Calculated properties

rev-vdW-DF2 on r2SCAN+rVV10 geometries predicts that the reaction Si-C + CH3OH → Si-OCH3 + H-C of one molecule with one Si-C bond in amorphous Si-O-C network in which 9% of the atoms are C and none are H (model stoichiometry Si42C10O64) (bond with the minimum transition-state energy among those sampled) (remark: barely checked against measurements; the glass is a bond-switching model; probably about 0.2 eV too low, to judge by coupled cluster on molecules) has an activation energy Ea from the lowest-energy pre-reaction state at the bond of 0.81 eV.

RPBE//r2SCAN+rVV10 gives the reaction Me* + H* → CH4 (ligand's removal by adsorbed hydrogen; following CH4 → Me* + H*) on clean Cu(111) (0.88 nm² surface cell) (remark: not checked against measurements) an activation energy Ea of 0.67 eV and a reverse activation energy from the adsorbed products of 1.84 eV.

r2SCAN+rVV10 predicts that the etch step (*Ge)2(*GeH)Ge(OH) + HBr(g) → (*Ge)2(*GeH)GeBr + H2O(g) (HBr replacing OH) on OH/H-terminated Ge(100)-(2×1) (one of each per dimer, all OH on one side of the row) (reacting Ge with initial Ge–O 1.80 Å and Ge–Ge 2.44, 2.45, 2.52 Å, 1.80 Å bond cleaved, 1.28 nm² supercell) (remark: this method missed its lab check on barriers; a higher saddle may lie on the way; a proton is already shared or passed in the adsorbed state; the saddle covers only a later part of the step) has a ΔE‡ relative to the adsorbed reactants of 0.18 eV.

RPBE//r2SCAN+rVV10 predicts that the reaction O-H* + Si3H8 → O-SiH2(SiH3)* + SiH4 (first ligand exchange) on α-cristobalite SiO2(101) with 4.9 single silanols per nm² (1.63 nm² cell) (remark: r2SCAN+rVV10 missed its lab check on barriers) has a barrier height ΔE‡ referenced to the adsorbed reactant state of 1.66 eV, a transition-state energy relative to the separated reactants of 2.00 eV, a reverse activation energy relative to the adsorbed products of 2.43 eV and an overall energy barrier including desorption (largest rise from any state to a subsequent one) of 2.00 eV.

r2SCAN+rVV10 predicts that the reaction Si-O + HCl → Si-Cl + H-O of one molecule with one Si-O bond in amorphous Hf2Si2O5N2 (at one 1.6 Å bond picked for a low transition state and for a low product, with the attacked Si bonded to 3 O and 1 N, and the leaving O to 1 Si and 1 Hf at an angle of 137° to the bond) (remark: barely checked against measurements; a learned potential made the glass; probably about 0.2 eV too low, to judge by coupled cluster on molecules; the search is unsure in glasses with a metal; includes the molecule's move from another atom, where it may react more easily; the attacked bond doesn't fully break; a higher saddle may lie on the way) has an activation energy Ea from the lowest-energy pre-reaction state at the bond of 0.39 eV.

rev-vdW-DF2//r2SCAN+rVV10 predicts that the reaction H2(g) + Cl* → H* + HCl(g) (exchange with a surface group; the molecule's H atom bonds to the surface group's Cl atom, and the rest of the molecule stays on the surface) at a surface In atom on otherwise clean InP(110) (a neighbouring P bears H, 1.47 nm² cell) (remark: not checked against measurements; the products lie above the transition state; the saddle covers only part of the step) has an activation barrier relative to the start of the reaction pathway of 0.45 eV, a transition-state energy relative to the separated reactants of 0.35 eV and an overall energy barrier including desorption (largest rise from any state to a later one) of 1.29 eV.

RPBE//r2SCAN+rVV10 predicts that the reaction O-H* + O-Ti(OiPr)3* → (O)2Ti(OiPr)2* + iPrOH (later ligand exchange; following O-H* + Ti(OiPr)4 → O-Ti(OiPr)3* + iPrOH; the grafted Ti is bonded to two O and one OH of the surface) on amorphous Ta2O5 with 4.7 OH per nm² (1.27 nm² cell) (remark: r2SCAN+rVV10 missed its lab check on barriers; one patch of a glass that a learned potential made) has an activation barrier relative to the start of the reaction pathway of 0.28 eV and a reverse activation energy from the adsorbed products of 0.20 eV.

RPBE//r2SCAN+rVV10 predicts that the reaction C2H5* → H* + C2H4(g) (β-hydride elimination; the group's β H atom goes to a surface Sb atom that is bonded to its site) at two bonded surface atoms (Al-C2H5 and bare Sb) on otherwise clean (110)-oriented AlSb surface (1.61 nm² surface cell) (remark: not checked against measurements) has an activation energy Ea of 1.89 eV, a reverse activation energy from the adsorbed products of 0.47 eV and an overall energy barrier including desorption (largest rise from any state to a later one) of 1.89 eV.

r2SCAN+rVV10 predicts that the etch step (*Ge)(*Si)(*SiH)Ge(OH) + H2O(g) + H2O(g) → (*Ge)(*Si)Ge(OH)2 + *SiH2 + H2O(g) (H2O breaking the Ge-Si dimer bond, with a second H2O as the proton's relay) on (2×1)-reconstructed Si0.5Ge0.5(100) surface with each dimer atom terminated by one hydrogen atom (reacting Ge with initial Ge–O 1.81 Å, Ge–Si 2.40 and 2.48 Å and Ge–Ge 2.45 Å, 2.48 Å bond cleaved, 1.22 nm² supercell) (remark: this method missed its lab check on barriers; a higher saddle may lie on the way; a lower path may exist; one random arrangement of the alloy; the saddle covers only part of the step) has a ΔE‡ relative to the adsorbed reactants of 1.51 eV, a transition-state energy relative to the separated reactants of 0.48 eV and a reverse activation energy relative to the adsorbed products of 1.29 eV.

RPBE//r2SCAN+rVV10 predicts that the reaction SiH2Br2(g) → SiH2Br* + Br* (dissociative adsorption; SiH2Br goes to the Si rest atom and Br to the Si adatom) at an adatom and the nearest rest atom (bare Si and bare Si) on bare Si(111)-(2×2) surface with adatoms (1.54 nm² surface cell) (remark: r2SCAN+rVV10 missed its lab check on barriers; a lower path may exist) has a forward reaction barrier from the adsorbed state of 0.29 eV, a transition-state energy relative to the separated reactants of 0.53 eV, a reverse barrier height Eb,rev of 1.99 eV and an effective energy barrier (largest climb from any state to any later state on the path) of 0.53 eV.

rev-vdW-DF2//r2SCAN+rVV10 gives the etch step (*C)3CH + HF(g) → (*C)3CF + H2(g) (HF replacing H) on H-terminated diamond(111), one H per top-layer C atom (0.88 nm² surface cell) (remark: r2SCAN+rVV10 missed its lab check on barriers) a ΔE‡ relative to the adsorbed reactants of 3.25 eV, a transition-state energy relative to the separated reactants of 3.15 eV, a reverse activation energy relative to the adsorbed products of 2.59 eV and an overall energy barrier (largest increase from any state to a subsequent one, including desorption) of 3.25 eV.

HSE06-D3(BJ)//r2SCAN+rVV10 predicts that the reaction B(C2H5)3(g) → B(C2H5)2* + C2H5* (dissociative adsorption; B(C2H5)2 goes to the In adatom and C2H5 to the In rest atom) at an adatom and the nearest rest atom (bare In and bare In) on clean InN(0001)-2×2 with In adatoms (1.30 nm² cell) (remark: r2SCAN+rVV10 missed its lab check on barriers; its electronic state is in doubt; the path was followed in a higher electronic state; the surface has already gained unpaired spins) has a forward reaction barrier from the adsorbed state of 1.08 eV and an effective energy barrier (largest climb from any state to any later state on the path) of 1.08 eV.